Crystal & Symmetry & System & Theory & Remark & Result & observed \\
\hline
Ga2 In2 S3 Se1 & P3m1 & +1.5% biaxial strain parallel to (0001) & PET-MAD-S 1.6+D3(BJ) (machine-learned potential) & - & elastic strain energy 3.817 meV/atom; average in-plane normal stress (+ tensile, − compressive) 1.622 GPa & - \\
Mo1 Se1 Te1 & - & isolated sheet & LDA & without LO-TO splitting & highest optical phonon frequency at Γ 325 1/cm & - \\
Al1 Mo1 N2 & P4/mmm & lattice fixed to that of MoVN2 & PBEsol+SOC & doubtful & density of states within about 0.2 eV of the Fermi energy 0.506 states/eV per atom & - \\
Cu1 Ni1 & P-6m2 & - & LDA & - & formation energy per atom 0.0 eV/atom & - \\
Au8 Ca3 & Im-3m & - & PBEsol & - & formation energy per atom -0.5 eV/atom & - \\
Se1 Te1 Zn2 & P3m1 & - & mBJ & - & computed energy gap 1.7 eV & ZnSe0.5Te0.5 (alloy, F-43m): band gap = 2.12 eV \\
tantalum(II) oxide (TaO) & Pm-3m & - & r2SCAN & - & Poisson's ratio (Voigt–Reuss–Hill average) 0.239; longitudinal wave velocity of the polycrystalline aggregate 6.294 km/s; S-wave velocity of the polycrystalline material 3.687 km/s; Debye temperature from elastic constants 525.5 K & - \\
Ge1 S1 Se1 & Cc & - & HSE03 & - & computed energy gap 2.3 eV & - \\
Ru3NiCuAl3 & Amm2 & +0.5% biaxial strain in the (001) plane & RPBE & - & density of states within about 0.2 eV of the Fermi energy 0.947 states/eV per atom & - \\
matlockite-type CaFCl & - & - & r²SCAN+D3(BJ) & without LO-TO splitting & highest optical phonon frequency at Γ 354 1/cm & - \\
C1 Hf1 N1 V1 & P4/mmm & lattice fixed to that of TiHfCN & PBEsol & doubtful & net spin moment 0.0 μ_B/atom & - \\
Ag1 In1 & Pm-3m & - & vdW-DF-C09 & - & mean atomic volume 20 Å³/atom & - \\
FeI2 & - & sheet, +1.2% biaxial strain in its plane & RPBE & - & computed energy gap 0.0 eV & - \\
Br2 Mn2 O5 Sr3 & I4/mmm & - & MACE-MPA-0 (machine-learned potential) & doubtful: it relaxed to a cell whose proportions differ from the given one's by over 8%; without LO-TO splitting & highest optical phonon frequency at Γ 452 1/cm & - \\
C3 Si2 Ti1 & I-4m2 & +1% biaxial strain parallel to (001) & HSEsol & - & computed smallest valence-to-conduction band gap at the same k-point 1.652 eV & - \\
Ag1 In1 O1 & P-42m & - & PBEsol & - & mass per unit volume 6.716 g/cm³; ⟨d_NN⟩ 2.124 Å; unit-cell parameter a 5.164 Å; c-axis length 8.851 Å; mean bond length between the Ag site and its 2 nearest neighbours 2.056 Å & - \\